formula	system	theory	Sn partial atomic charge (IAO) [e]	mean intrinsic atomic orbital charge per acetate ligand [e]	⟨q_IAO⟩ of the H₂O ligands [e]	intrinsic atomic orbital (IAO) charge of the most positive hydrogen [e]
aqueous [Sn(C2H3O2)2(H2O)2]	distorted seesaw, singlet, ligand bound by 2 carboxyl O; ligand, in any protonation state: acetate	ωB97M-V/SMD//B3LYP-D4 with no outer waters	1.12	-0.64	0.08	0.424